Computed values

With DFT (r2SCAN), we obtain for V2W3Cr2 in R-3m a V 3d PDOS per atom integrated over occupied states of 3.8, a mean energy of the filled vanadium 3d states measured from the Fermi level of -1.81 eV, a W 5d PDOS per atom integrated over occupied states of 5.0, a mean energy of the filled tungsten 5d states measured from the Fermi level of -2.72 eV, a Cr 3d PDOS per atom integrated over occupied states of 5.2 and a mean energy of the filled chromium 3d states measured from the Fermi level of -1.84 eV. Calculations on P in P-3m1 with r2SCAN+rVV10 yield a P 3p PDOS per atom integrated over occupied states of 3.2 and a centre of gravity of the occupied P 3p states with respect to the top of the valence band of -4.70 eV. With DFT (r2SCAN), we obtain for Sc₃ZrPt₄ in I4/mmm a Sc 3d PDOS per atom integrated over occupied states of 1.8, a mean energy of the filled scandium 3d states measured from the Fermi level of -3.08 eV, a Zr 4d PDOS per atom integrated over occupied states of 3.0, a mean energy of the filled zirconium 4d states measured from the Fermi level of -3.32 eV, a Pt 5d PDOS per atom integrated over occupied states of 9.0 and a mean energy of the filled platinum 5d states measured from the Fermi level of -3.91 eV. Calculations on HfZrCTe in P-6m2 with DFT (r2SCAN) yield a Hf 5d PDOS per atom integrated over occupied states of 3.0, a Zr 4d PDOS per atom integrated over occupied states of 3.0, a C 2p PDOS per atom integrated over occupied states of 3.3, a mean energy of the filled carbon 2p states measured from the Fermi level of -3.63 eV, a Te 5s PDOS per atom integrated over occupied states of 1.6 and a mean energy of the filled tellurium 5s states measured from the Fermi level of -12.65 eV. Calculations on Cr₂TcAsO₆ in P1 with r2SCAN+U yield an As 4p PDOS per atom integrated over occupied states of 1.6, a centre of gravity of the occupied As 4p states with respect to the top of the valence band of -6.24 eV, an O 2p PDOS per atom integrated over occupied states of 5.0 and a centre of gravity of the occupied O 2p states with respect to the top of the valence band of -5.24 eV. With DFT (r2SCAN), we obtain for Sc₂Cu₃Ga₄ in Cmce a Ga 4p PDOS per atom integrated over occupied states of 2.6 and a mean energy of the filled gallium 4p states measured from the Fermi level of -3.28 eV. With DFT (r2SCAN), we obtain for Ca₂ScIn₃ in Cmmm a Sc 3d PDOS per atom integrated over occupied states of 1.8, a mean energy of the filled scandium 3d states measured from the Fermi level of -1.62 eV, an In 5s PDOS per atom integrated over occupied states of 1.4, a mean energy of the filled indium 5s states measured from the Fermi level of -5.55 eV, an In 5p PDOS per atom integrated over occupied states of 2.6 and a mean energy of the filled indium 5p states measured from the Fermi level of -2.00 eV. With DFT (r2SCAN), we obtain for MnRhGe in P63/mmc a Mn 3d PDOS per atom integrated over occupied states of 5.6, a mean energy of the filled manganese 3d states measured from the Fermi level of -3.23 eV, a Rh 4d PDOS per atom integrated over occupied states of 8.5, a mean energy of the filled rhodium 4d states measured from the Fermi level of -3.06 eV, a Ge 4s PDOS per atom integrated over occupied states of 1.4 and a mean energy of the filled germanium 4s states measured from the Fermi level of -9.89 eV. Calculations on ordered SrTe₀.₈S₀.₂ in I4/mmm with r2SCAN+rVV10 yield a Te 5s PDOS per atom integrated over occupied states of 1.8, a centre of gravity of the occupied Te 5s states with respect to the top of the valence band of -9.77 eV, a Te 5p PDOS per atom integrated over occupied states of 5.4, a centre of gravity of the occupied Te 5p states with respect to the top of the valence band of -1.34 eV, a S 3p PDOS per atom integrated over occupied states of 5.4 and a centre of gravity of the occupied S 3p states with respect to the top of the valence band of -1.65 eV. Calculations on K₃Na₃VI₈ in R-3m with r2SCAN+U+rVV10 yield a K 3p PDOS per atom integrated over occupied states of 6.0, a centre of gravity of the occupied K 3p states with respect to the top of the valence band of -13.23 eV, a V 3d PDOS per atom integrated over occupied states of 3.6, a centre of gravity of the occupied V 3d states with respect to the top of the valence band of -0.51 eV, an I 5p PDOS per atom integrated over occupied states of 5.7 and a centre of gravity of the occupied I 5p states with respect to the top of the valence band of -1.69 eV. With r2SCAN+rVV10, we obtain for Ba4PdP in P2/m a Ba 5p PDOS per atom integrated over occupied states of 6.0, a mean energy of the filled barium 5p states measured from the Fermi level of -14.31 eV, a Pd 4d PDOS per atom integrated over occupied states of 9.7, a mean energy of the filled palladium 4d states measured from the Fermi level of -3.01 eV, a P 3p PDOS per atom integrated over occupied states of 5.0 and a mean energy of the filled phosphorus 3p states measured from the Fermi level of -2.00 eV. Calculations on LaAu2GaAl in I-4m2 with DFT (r2SCAN) yield a Ga 4s PDOS per atom integrated over occupied states of 1.2, a mean energy of the filled gallium 4s states measured from the Fermi level of -6.62 eV, a Ga 4p PDOS per atom integrated over occupied states of 2.4, a mean energy of the filled gallium 4p states measured from the Fermi level of -3.28 eV, an Al 3p PDOS per atom integrated over occupied states of 2.2 and a mean energy of the filled aluminum 3p states measured from the Fermi level of -3.32 eV. Calculations on Y6TeS12 in R-3 with DFT (r2SCAN) yield an Y 4d PDOS per atom integrated over occupied states of 1.7, a Te 5s PDOS per atom integrated over occupied states of 1.7, a mean energy of the filled tellurium 5s states measured from the Fermi level of -12.48 eV, a Te 5p PDOS per atom integrated over occupied states of 3.0, a S 3p PDOS per atom integrated over occupied states of 4.7 and a mean energy of the filled sulfur 3p states measured from the Fermi level of -1.90 eV. With DFT (r2SCAN), we obtain for LaPdPb in P-62m a Pb 6s PDOS per atom integrated over occupied states of 1.5, a mean energy of the filled lead 6s states measured from the Fermi level of -8.97 eV, a Pb 6p PDOS per atom integrated over occupied states of 2.7 and a mean energy of the filled lead 6p states measured from the Fermi level of -2.44 eV. With DFT (r2SCAN), we obtain for AgTiO₃ in P-1 an Ag 4d PDOS per atom integrated over occupied states of 9.4, a centre of gravity of the occupied Ag 4d states with respect to the top of the valence band of -3.10 eV, a Ti 3d PDOS per atom integrated over occupied states of 2.0, a centre of gravity of the occupied Ti 3d states with respect to the top of the valence band of -3.82 eV, an O 2p PDOS per atom integrated over occupied states of 4.9 and a centre of gravity of the occupied O 2p states with respect to the top of the valence band of -3.18 eV. Calculations on TlYBi₂O₆ in R3 with DFT (r2SCAN) yield a Tl 6s PDOS per atom integrated over occupied states of 0.8, a centre of gravity of the occupied Tl 6s states with respect to the top of the valence band of -5.54 eV, a Tl 6p PDOS per atom integrated over occupied states of 0.7, a centre of gravity of the occupied Tl 6p states with respect to the top of the valence band of -3.16 eV, an Y 4d PDOS per atom integrated over occupied states of 1.2 and a centre of gravity of the occupied Y 4d states with respect to the top of the valence band of -2.72 eV. Calculations on YNiRhIn in F-43m with DFT (r2SCAN) yield an Y 4d PDOS per atom integrated over occupied states of 2.2, a mean energy of the filled yttrium 4d states measured from the Fermi level of -2.69 eV, a Ni 3d PDOS per atom integrated over occupied states of 8.9, a mean energy of the filled nickel 3d states measured from the Fermi level of -1.85 eV, a Rh 4d PDOS per atom integrated over occupied states of 8.4 and a mean energy of the filled rhodium 4d states measured from the Fermi level of -2.39 eV. Calculations on KPbMnBr5 in C2/c with r2SCAN+U+rVV10 yield a K 3p PDOS per atom integrated over occupied states of 6.0, a centre of gravity of the occupied K 3p states with respect to the top of the valence band of -12.58 eV, a Pb 6s PDOS per atom integrated over occupied states of 2.0, a centre of gravity of the occupied Pb 6s states with respect to the top of the valence band of -6.42 eV, a Pb 6p PDOS per atom integrated over occupied states of 1.4 and a Mn 3d PDOS per atom integrated over occupied states of 5.2. With DFT (r2SCAN), we obtain for Na₂Pb(CO₃)₂ in R-3 a Pb 6s PDOS per atom integrated over occupied states of 1.9, a centre of gravity of the occupied Pb 6s states with respect to the top of the valence band of -5.35 eV, a Pb 6p PDOS per atom integrated over occupied states of 0.8, a centre of gravity of the occupied Pb 6p states with respect to the top of the valence band of -4.18 eV, a C 2p PDOS per atom integrated over occupied states of 1.4 and a centre of gravity of the occupied C 2p states with respect to the top of the valence band of -6.05 eV. With DFT (r2SCAN), we obtain for La₂IrGe₂ in C2/m a La 5d PDOS per atom integrated over occupied states of 2.1, a mean energy of the filled lanthanum 5d states measured from the Fermi level of -2.33 eV, a La 4f PDOS per atom integrated over occupied states of 0.2, a mean energy of the filled lanthanum 4f states measured from the Fermi level of -1.60 eV, an Ir 5d PDOS per atom integrated over occupied states of 8.0 and a mean energy of the filled iridium 5d states measured from the Fermi level of -2.53 eV. With r2SCAN+U, we obtain for Cu₃Cr(PO₄)₄ in Pm a Cu 3d PDOS per atom integrated over occupied states of 9.1, a centre of gravity of the occupied Cu 3d states with respect to the top of the valence band of -3.67 eV, a Cr 3d PDOS per atom integrated over occupied states of 3.9, a centre of gravity of the occupied Cr 3d states with respect to the top of the valence band of -3.33 eV, a P 3p PDOS per atom integrated over occupied states of 1.0 and a centre of gravity of the occupied P 3p states with respect to the top of the valence band of -5.48 eV. With r2SCAN+rVV10, we obtain for CuSiO₃ in Pmma a Cu 3d PDOS per atom integrated over occupied states of 9.2, a centre of gravity of the occupied Cu 3d states with respect to the top of the valence band of -2.04 eV, a Si 3p PDOS per atom integrated over occupied states of 0.9, a centre of gravity of the occupied Si 3p states with respect to the top of the valence band of -5.92 eV, an O 2p PDOS per atom integrated over occupied states of 5.2 and a centre of gravity of the occupied O 2p states with respect to the top of the valence band of -4.27 eV. Calculations on CdTaO₃F in P2₁/m with DFT (r2SCAN) yield a Cd 4d PDOS per atom integrated over occupied states of 10, a centre of gravity of the occupied Cd 4d states with respect to the top of the valence band of -5.75 eV, a Ta 5d PDOS per atom integrated over occupied states of 2.4, a centre of gravity of the occupied Ta 5d states with respect to the top of the valence band of -3.18 eV, an O 2p PDOS per atom integrated over occupied states of 5.0 and a centre of gravity of the occupied O 2p states with respect to the top of the valence band of -1.90 eV. Calculations on La₄PdIn in C2/c with DFT (r2SCAN) yield a La 5d PDOS per atom integrated over occupied states of 2.2, a mean energy of the filled lanthanum 5d states measured from the Fermi level of -1.26 eV, a La 4f PDOS per atom integrated over occupied states of 0.1, a mean energy of the filled lanthanum 4f states measured from the Fermi level of -1.14 eV, a Pd 4d PDOS per atom integrated over occupied states of 9.2 and a mean energy of the filled palladium 4d states measured from the Fermi level of -3.47 eV.